{"compound": "isolated slab with 5 metal-atom layers built from bulk P21/c ZrO2 in the (111) orientation", "system": "surface cell: 2 × 1, adsorbates: none", "method": "PBEsol on r2SCAN+rVV10 geometries", "remark": "not checked against measurements", "γ_surf (mean of both faces) [J/m²]": 1.28, "energy difference E − Em (m: bulk monoclinic P21/c phase) [meV per cation]": 395.4, "magnitude of the vacuum-level step across the film [eV]": 0.00}
{"compound": "isolated slab with 8 metal-atom layers built from bulk P21/c HfO2 in the (110) orientation", "system": "4 H2O adsorbed on each surface per 38 Å² cell", "method": "PBEsol on r2SCAN+rVV10 geometries", "remark": "the same calculation in r2SCAN+rVV10 missed its lab check", "γ_surf (mean of both faces, relative to the crystal and free H2O at 0 K) [J/m²]": -0.72, "total-energy change on adsorption per H2O added to the pristine slab (negative if stabilizing) [eV]": -1.329}
{"compound": "a free-standing (010) film of 5 cation layers cut from θ (C2/m) Al2O3", "system": "indexed on a 11.8 × 2.9 × 5.6 Å cell, bare", "method": "r2SCAN+rVV10", "remark": "not checked against measurements; it may have no barrier to the lower form; only metastable", "γ_surf (mean of both faces) [J/m²]": 2.48, "energy relative to the bulk α (corundum, R-3c) phase [meV per cation]": 1068.6, "ΔE above the lowest-energy configuration found for the same film [meV per cation]": 160, "magnitude of the vacuum-level step across the film [eV]": 0.93}
{"compound": "isolated slab with 6 metal-atom layers built from bulk P21/c Hf0.5Zr0.5O2 in the (001) orientation", "system": "alternating Hf and Zr planes, 2 H2O adsorbed per 27 Å² cell on each surface", "method": "HSE06 on r2SCAN+rVV10 geometries", "remark": "the same calculation in r2SCAN+rVV10 missed its lab check", "γ_surf (mean of both faces, relative to the crystal and free H2O at 0 K) [J/m²]": 0.02, "total-energy change on adsorption per H2O added to the pristine slab (negative if stabilizing) [eV]": -1.259}
{"compound": "I41/amd TiO2 (anatase) as a freestanding (101) slab 4 cation layers thick", "system": "double-sided adsorption, 2 H2O per side per (2×1) cell of 39 Å²", "method": "LDA on r2SCAN+rVV10 geometries", "remark": "the same calculation in r2SCAN+rVV10 missed its lab check", "γ_surf (mean of both faces, relative to the crystal and free H2O at 0 K) [J/m²]": -0.13, "total-energy change on adsorption per H2O added to the pristine slab (negative if stabilizing) [eV]": -1.100}
{"compound": "free-standing rock-salt (Fm-3m) MgO(210) slab with 14 cation layers", "system": "clean surface", "method": "PBEsol on r2SCAN+rVV10 geometries", "remark": "not checked against measurements", "γ_surf (mean of both faces) [J/m²]": 1.75, "energy relative to the bulk rock salt (Fm-3m) phase [meV per cation]": 305.5, "magnitude of the vacuum-level step across the film [eV]": 0.00}
{"compound": "HfSi", "space_group": "Pnma", "system": "(100) surface plane, outer planes as cut: Si/Si/Hf/Hf at depths of 0.0/0.6/1.5/2.5 Å, axes: 6.9 × 3.8 × 5.2 Å", "method": "RPBE//rev-vdW-DF2", "remark": "not checked against measurements", "γ_surf (at mid-range chemical potentials) [J/m²]": 1.83}
{"compound": "RuAl", "space_group": "Pm-3m", "system": "(3 -1 1) facet, unreconstructed, vicinal to Al-ended (100), lowest-energy edge termination in PBEsol at midway chemical potentials, whose least coordinated atom is Al with 6 neighbours, stoichiometric", "method": "PBEsol", "remark": "not checked against measurements", "γ_surf (chemical potentials midway between the pure elements' limits) [J/m²]": 1.98}